First-principles data

At the r²SCAN, without spin-orbit coupling, over all directions level, orthorhombic Pb3CaSe4 (Cmmm, no. 65) shows an electron effective mass m* of 0.18 m_0.